DFT results

compound, space group, functional, remark, result
C10H13BrO2, #4, r2SCAN+rVV10, -, mean atoms-in-molecules (AIM) basin volume for C 8.3 Å^3; mean atoms-in-molecules (AIM) basin volume for H 6.3 Å^3; mean atoms-in-molecules (AIM) basin volume for O 16.0 Å^3; mean atoms-in-molecules (AIM) basin volume for Br 35.9 Å^3
Au3Y2Si2, #12, DFT-r2SCAN, "metallic, and in good metals electrons carry most of the heat", Pugh's ductility index (B/G) 2.31; longitudinal sound velocity vL 4.23 km s⁻¹; shear sound velocity 2.21 km s⁻¹; average speed of sound 2.48 km s⁻¹; Debye temperature θD 275 K; glass limit of κ_lat 0.67 W m-1 K-1
UO8P2, #12, r2SCAN+rVV10 shifted to the HSE06 gap, -, refractive index approximately perpendicular to (001) at a wavelength of 589 nm 1.82; n(589 nm) at 3° from the a axis 1.92; refractive index along the b axis at 589 nm 1.97
Cu3Ir2La3, #63, DFT-r2SCAN, -, small-sphere absorption in water over the 400–700 nm range 14 μm²/μm³; small-sphere absorption in water over the 700–1350 nm range 5.5 μm²/μm³